1. SiMe3(NMe2) adsorbed on hydroxylated α-Al2O3(0001), with 5.1 terminal OH and 5.1 bridging OH per nm², coverage 0.73 × 10¹⁴ cm⁻², molecular state: r²SCAN+rVV10 (remark: a bond of the surface opens) shortest N-Al bond length between adsorbate and surface 2.11 angstrom, maximum adsorption-induced Si–N bond length change 0.123 angstrom, maximum adsorption-induced C–N bond length change 0.049 angstrom, maximum adsorption-induced Si–C bond length change -0.030 angstrom